r2SCAN+D3(BJ)-ATM predicts that SrLaAgSe3 (Cmcm) has an E_f of -1.81 eV/atom.